With r²SCAN+rVV10, we obtain for monoclinic C12H12Br2N8 [C2/c] a calculated band gap of 3.4 eV.

With HSE06, we obtain for orthorhombic KNbTeO6 [Ima2] a calculated band gap of 4.2 eV.

Calculations on cubic perovskite RbUO3 with HSE06 yield a calculated band gap of 3.7 eV.

With HSE06, we obtain for monoclinic Na2Yb(CO3)2F [C2/c] a calculated band gap of 4.1 eV.

Calculations on triclinic La6RhGe2S14 [P1] with r2SCAN yield a calculated band gap of 0.8 eV.

With HSE06, we obtain for monoclinic silicon diarsenide [C2/m] a calculated band gap of 0.9 eV.

Calculations on Cr3Te4 [C2/m] with HSE06 yield a calculated band gap of 0.0 eV.

Calculations on triclinic C22H32N2O5 [P1] with r²SCAN+rVV10 yield a calculated band gap of 4.5 eV.